DFT results

| crystal | space group | system | theory | remark | result |
|---|---|---|---|---|---|
| clean W(110) | - | C atom (bonded to 3 H and Si; one of 5 alike) of intact adsorbed SiMe3(NHSiMe3), coverage 0.88 per nm² | r2SCAN+rVV10 | at best metastable, as a reacted form is lower | C–H bond length 1.09 angstrom; C–Si bond length 1.88 angstrom; height z (z = 0 at the top heavy atom of the adsorbate-free surface) 5.4 angstrom |
| pristine (100) surface of TiN | - | reaction Zr(NMe2)4 → Zr(NMe2)3* + NMe2* (Zr(NMe2)4 = tetrakis(dimethylamido)zirconium), 1.16 nm² cell | r2SCAN+rVV10 | crowded by its periodic images | dTS(Zr–N) of the bond cleaved in the reaction 3.43 angstrom; minimum possible magnitude of the transition state's imaginary frequency 153 1/cm |
| near-interface V_O at Si(001)/SiO2, interface model 3 | - | 5.6 Å into the amorphous SiO2 from interface 1, at a site bonded to 2 Si | DFT (r2SCAN) | one site in one model; one charge is only metastable; the same calculation in HSE06 missed its lab check | +2/0 CTL with respect to the VBM of Si -1.09 eV |
| the Si-terminated fluorite CoSi2(111) / C11b WSi2(110) junction | - | listed from the bottom up, matched at 4:3 surface cells, strained by up to 2.3%, close-packed rows parallel | DFT (r2SCAN) | an idealized interface | net Bader charge on the lower CoSi2 per unit interface area -0.7 e/nm²; net Bader charge per area of the upper WSi2 0.7 e/nm² |
| an adlayer of N(CH3)3 on Al/Rh-terminated RhAl(110) | - | 1.01 nm² cell | rev-vdW-DF2 | not checked against measurements | average adsorption energy per adsorbate at a coverage of 1.0 nm⁻² (negative if bound) -1.03 eV; average adsorption energy per adsorbate at a coverage of 2.0 nm⁻² (negative if bound) -0.93 eV; average adsorption energy per adsorbate at a coverage of 3.0 nm⁻² (negative if bound) -0.70 eV |
| thermal ALD of Al3Sc on Al/Sc-terminated Al3Sc(111) from Sc(Me-amd)3, then Al(N(CH3)2)3, then H2 | - | doses: 10 Pa for 2 s then 100 Pa for 10 s then 100 Pa for 10 s, with 5 s purges, Me-amd: N,N'-dimethylacetamidinate | a mean-field microkinetic model on r2SCAN+rVV10//rev-vdW-DF2 (worse than guessing on published processes) | this model missed its lab check; the precursor already loosens a ligand as it lands; the model has no sink for the precursor's carbon, so any that stays limits growth; saturation is unsure, as dense layers rebuild the surface; no growth of Al3Sc, with solid ScN favoured; that may be false, as this functional puts deposition too far uphill; not yet steady | net GPC (Al, 200 °C) 0.00 atoms/nm²; net GPC (Sc, 200 °C) 0.065 atoms/nm² |
| F⁻-induced Si–O bond scission in the SiO2 model cluster Si(OH)3-OSi(OH)F2 in water | - | 3 further explicit waters, etchant at 1 mol/L, associative path | PBE0-D3(BJ)/SMD//B3LYP-D4 | this method missed its lab check; the change with temperature is unreliable | common logarithm of the transition-state theory (TST) rate per bond per second in 1 molar etchant at 80 °C 6.2 |
| bare Ir(111) | - | surface Ir atom (bonded to 9 Ir, and to Cl of the adsorbate; level with the adsorbate-free surface's top heavy atom; one of 5 alike) beside reacted GeCl4 (split into Cl3Ge (on Ir) and Cl (on Ir)), coverage 0.98 per nm² | PBEsol ΔSCF on r2SCAN+rVV10 geometries | its lab check passed, but had no case like this; other products may be lower | Ir 4f7/2 core-level binding energy relative to EF (calibrated against one experimental peak) 60.50 eV; XPS chemical shift of Ir 4f7/2 from the substrate component -0.30 eV |
| bare Cu(111) | - | O atom (bonded to H and C; donating an H bond to O) of intact adsorbed acetylacetone (enol), coverage 1.14 per nm² | PBEsol ΔSCF on r2SCAN+rVV10 geometries | not checked against measurements | core-level O 1s binding-energy shift (relative to O bonded to H and C in gaseous Hacac, after adding the adsorbate-free surface's work function) -0.96 eV |
| B replacing Al at the 180° (10-10) DW in wurtzite-phase AlN | - | the zigzag inversion boundary IDB*, charge 0, one defect per 93 Å² of wall | r2SCAN on r2SCAN+rVV10 geometries | not checked against measurements | energy of attraction between the defect and the domain wall (negative if they repel) 0.164 eV; absolute domain-to-domain energy difference of the defect 0.000 eV |
| atomic Cl adsorbed on hydroxylated anatase TiO2(001), with 4.7 terminal OH per nm² | - | coverage 0.78 per nm² | r2SCAN+rVV10 | the real surface's reconstruction is left out | E_def(surface) 0.16 eV; adsorbate-surface interaction energy E_int at the adsorbed geometry -0.83 eV; non-local dispersion part of the adsorption energy -0.10 eV; ΔE_ZPE on adsorption 0.02 eV; highest adsorbate harmonic frequency 167 1/cm |
| a rearranged form of amorphous InGaZnO4 with OH, after adsorbing 5.2 HCl per nm² | - | 1.16 nm² cell | r2SCAN+rVV10 | a rebuilt layer, which a real surface needn't reach; one patch of a glass that a learned potential made | vacuum-level shift ΔE_vac from the unmodified surface, with the slab-interior potential as reference 1.57 eV |
| NbNiAs2 | Pnma, orthorhombic | r2SCAN structure, axes b < a < c | LAK + Boltzmann transport with a constant mean free path | not checked against measurements | transverse orbital magnetoresistance ratio averaged over three axes for field times mean free path of 100 T nm 2.0 %; transverse orbital magnetoresistance ratio averaged over three axes for field times mean free path of 1000 T nm 53 %; orbital Δρ/ρ (B ∥ I, three-axis average, Bℓ = 100 T nm) 1.0 %; orbital Δρ/ρ (B ∥ I, three-axis average, Bℓ = 1000 T nm) 24 % |
| amorphous gallium-zinc oxide (2:1 Ga:Zn) | - | O atom (bonded to 2 Ga and 1 Zn; 2.95 Å from the defect) at interstitial H (charge -1; as a hydroxyl; nearest metals Ga at 2.5 Å, Ga at 2.5 Å, Zn at 2.9 Å, Ga at 3.0 Å and Ga at 3.2 Å) | DFT (r2SCAN) | such values missed their lab check; a learned potential made the glass; metals trap two of the electrons, and in HSE06 such forms are almost never as stable as charge +1; includes a lasting rearrangement of the glass | C_Q(¹⁷O) 4.43 MHz; EFG asymmetry parameter η 0.35 |
| SrF2 (111) | - | ligand transfer F* + Si(CH3)4 → CH3* + SiF(CH3)3, which hands CH3 to a top Sr atom (originally bonded to 7 F), 1.29 nm² cell | RPBE//r2SCAN+rVV10 | not checked against measurements | energy of adsorption before the reaction step (negative if bound) 0.18 eV; reaction energy from the separated reactants to the separated products 1.64 eV; reaction energy to the adsorbed products, referenced to the separated reactants, excluding desorption 1.69 eV; E_des(product) -0.05 eV |
| RuClBr⁻ formation by electron attachment to gas-phase RuClBr2 with loss of a neutral bromine atom | - | - | ωB97M-V//ωB97X-D3(BJ) | not checked against measurements | 0 K thermochemical threshold energy -1.07 eV |